Computed values

r2SCAN gives Sr₂MnPd₃Ge₄ (space group P-4m2, no. 115) a d ln M/d ln V of 0.46 and a bulk modulus (K) of 84.7 GPa.
r2SCAN predicts that YCo₂RhB (space group P4/mmm, no. 123) has a d ln M/d ln V of 4.01 and a bulk modulus (K) of 133 GPa.
r2SCAN gives AgMnTaS₄ (space group Imma, no. 74) a d ln M/d ln V of 0.28 and a bulk modulus (K) of 69.7 GPa.
r2SCAN predicts that Ti₂MoSb (space group P4/mmm, no. 123) has a d ln M/d ln V of 4.72 and a bulk modulus (K) of 152 GPa.